1. OH/H-terminated Ge(100)-(2×1), one of each per dimer, with all OH groups on the same side of the dimer row, reaction O-H* + Ti(OiPr)4 → O-Ti(OiPr)3* + iPrOH (first ligand exchange), surface supercell of 1.28 nm²: RPBE//r2SCAN+rVV10 (remark: not checked against measurements) adsorption energy before reaction (negative if bound) 0.45 eV, reaction energy ΔE, separated reactants → separated products 0.00 eV, reaction energy at the most stable site found, from separated reactants to separated products 0.10 eV, ΔE_rxn from the separated reactants to the adsorbed products, prior to desorption 0.69 eV, energy needed to release the adsorbed product into the gas phase -0.69 eV
2. GaN(10-10), initially unterminated, after 3.0 N/nm² were exchanged for 3 Cl each, cell area 0.99 nm²: r2SCAN+rVV10 (remark: a rebuilt layer, which a real surface needn't reach; from a provisional projection) pre-modification mean ICOHP of the back bonds to N that survive, at surface Ga that becomes bonded to 1 added Cl -6.14 eV, mean ICOHP per intact Ga–N back bond in the modified surface, surface Ga carrying 1 added Cl -6.06 eV
3. Mo(110) slab with a p(2×1) array of O adatoms in threefold-coordinated hollows (½ monolayer), surface Mo atom (bonded to O and 10 Mo, and to N of the adsorbate; 0.9 Å below the adsorbate-free surface's top heavy atom) beside reacted Ta(NMe2)5 (split into C8H24N4Ta (on Mo and O) and C2H6N (on Mo)), adsorbed at a surface density of 0.89 × 10¹⁴ per cm²: r2SCAN+rVV10 (remark: other products may be lower) bonded Mo–O distance 2.16 Å, minimum Mo–Mo bond length 2.59 Å, max. Mo-Mo bond distance 3.28 Å, substrate–adsorbate bond distance d(Mo–N) 2.19 Å
4. a-HfO2 slab with 6.7 surface OH per nm², tetrakis(dimethylamido)hafnium adsorbed on a full inhibitor layer of bis(dimethylamino)dimethylsilane (bound by SiMe2(NMe2)2 + H* → SiC4H12N* + C2H7N; 1.7 per nm²), supercell area of 1.19 nm²: HSE06-D3(BJ)//r2SCAN+rVV10 (remark: not checked against measurements; one patch of a glass that a learned potential made) energy of molecular adsorption, with negative values meaning bound -1.03 eV
5. amorphous InGaZnO4 (a-InGaZnO4), 12 O atoms (those within 4 Å of the defect) at an O vacancy (charge 0; the missing O was bonded to 2 Ga and 2 Zn; nearest metals Ga at 1.4 Å, Zn at 1.6 Å, Zn at 2.3 Å, Ga at 2.4 Å and Zn at 3.5 Å): r2SCAN (remark: not checked against measurements; a learned potential made the glass) initial-state ⟨E_B(defect) − E_B(no defect)⟩ for the O 1s level of the same atoms 0.02 eV
6. bixbyite indium(III) oxide (#206), N substitutional on O, charge +3, spin 1, about C1 symmetry, nucleus: O with 4 In at 2.06 to 2.30 Å, 3.22 Å from the atom with the most spin: HSE06 spin-up minus spin-down p occupation in the atom's PAW sphere 0.019 electrons
7. benzotriazole adsorbed on bare monoclinic WO3(001), coverage 0.92 per nm², intact: ωB97M-V//r2SCAN+rVV10 E_ads (negative for stable adsorption) -1.47 eV
8. clean (110) facet of W, reaction C5H14NSi* + H2O → SiMe3(NMe2) + OH* at a full inhibitor layer of (dimethylamino)trimethylsilane (bound by SiMe3(NMe2) → SiC5H14N* + ½ H2; 2.0 per nm²), in-plane cell area 1.48 nm², pressure of the gas 10 Pa: transition-state theory on r2SCAN+rVV10 (remark: this method missed its lab check on layers' densities and losses) Arrhenius E_a of the reaction from the adsorbed state at 250 °C 0.51 eV, lg(A/s⁻¹) for the forward reaction of the adsorbed reactant, T = 250 °C 11.5, log10(k/s⁻¹) from the adsorbed state at 250 °C 6.6, log10 of the rate constant of the reverse reaction in s⁻¹ at 250 °C 3.6, Arrhenius activation energy for desorption of the gaseous product at 250 °C 1.02 eV, log₁₀ of the Arrhenius prefactor for desorption of the gaseous reaction product, in s⁻¹, at 250 °C 19.4
9. MgAg2Cd (Fm-3m), averaged over orientations, single crystal with fully diffuse surfaces: RPBE + a Boltzmann size-effect model (remark: not checked against measurements; its bulk resistivity comes from a calculation that missed its lab check) ρ(295 K) of a square wire, w = h = 5 nm 24.2 μΩ cm, ρ(295 K) of a square wire, w = h = 10 nm 14.7 μΩ cm, ρ(295 K) of a square wire, w = h = 20 nm 9.91 μΩ cm, ρ(295 K) of a square wire, w = h = 50 nm 7.03 μΩ cm
10. gaseous RhCp(CO)(PF3), name: carbonyl(cyclopentadienyl)(trifluorophosphine)rhodium: ωB97M-V without VV10//ωB97X-D3(BJ) (remark: not checked against measurements) static electronic polarizability (α_xx + α_yy + α_zz)/3 18.5 Å^3
11. Mo6Se8Sn Chevrel phase, structure optimized with r2SCAN: HSE06 + Boltzmann transport with a constant mean free path (remark: the same calculation in r2SCAN missed its lab check; the mean Hall coefficient's sign depends on the scattering that is assumed) normal Hall coefficient at 295 K (low field along a, negative for n-type conduction) 7.47 ×10⁻¹⁰ m³/C, 295 K low-field ordinary Hall coefficient (B along c, electrons negative, holes positive) 1.21 ×10⁻¹⁰ m³/C, directionally averaged low-field Hall coefficient R_0 at T = 295 K 5.38 ×10⁻¹⁰ m³/C
12. OH-functionalized amorphous SiO2 (4.1 groups/nm²), reaction O-H* + SiMe3(NHSiMe3) → O-SiMe2(NHSiMe3)* + CH4 (first ligand exchange), simulation cell of area 1.45 nm²: RPBE//r2SCAN+rVV10 (remark: not checked against measurements; one patch of a glass that a learned potential made) reactant adsorption energy (negative if bound) 0.28 eV, overall reaction energy ΔE (isolated reactants → isolated products) -1.13 eV, reaction energy from separated reactants to separated products at the most favorable site found -1.18 eV, energy of the adsorbed products relative to the separated reactants, prior to desorption -0.80 eV, energy change on desorption of the product molecule (adsorbed → gas) -0.33 eV
13. reaction of adsorbed SiI with adsorbed H to give adsorbed HI and adsorbed Si on the Si-terminated (110) surface of Mo3Si: rev-vdW-DF2 (remark: this method missed its lab check; the path may rise further; only an estimate, as no saddle converged) activation barrier with respect to the separately adsorbed reactants 1.36 eV
14. C2H6 adsorbed on 4H-SiC(0001), with one H on each top Si atom, coverage 1.02 per nm², intact: r2SCAN+rVV10 slab deformation energy 0.00 eV, adsorbate distortion energy 0.00 eV, adsorbate-surface interaction energy E_int at the adsorbed geometry -0.14 eV, E_c^nl contribution to E_ads -0.12 eV
15. Ru (P63/mmc), adsorbed atomic O on the (0001) surface, unreconstructed, with the A step (close-packed, with a square microfacet), on the vicinal (01-19) surface with terraces 10.5 Å wide on average, between A and B steps in turn, one O per 8.1 Å of step, with O in the terrace's middle, in an hcp hollow, bonded to 3 Ru of the terrace: PBEsol (remark: converged only to about 0.04 eV) change in work function (Φ − Φ_clean) 0.03 eV
16. silicon, Re on a lattice site, charge-state-specific ground-state geometry: HSE06 hydrostatic strain-induced shift in formation energy for charge state q = +1 at ΔV/V = -1.5%, with E_F at the valence band maximum 32 meV, hydrostatic strain-induced shift in formation energy for charge state q = +1 at ΔV/V = +1.5%, with E_F at the valence band maximum -31 meV